Formula & System & Theory & Remark & Segregation energy from the film's middle (negative if favorable) [eV per La] \\
\hline
free-standing (010) slab of polar orthorhombic (Pca21) ZrO₂ with 6 cation layers & polar c axis, 2×1 surface cell (54 Å²), unpassivated, 2 La_Zr + 1 V_O per cell, La in the subsurface (second) cation layer & LDA on r2SCAN+rVV10 geometries & the same calculation in r2SCAN+rVV10 missed its lab check; the doped film is only metastable with the dopants in the middle & -0.032 \\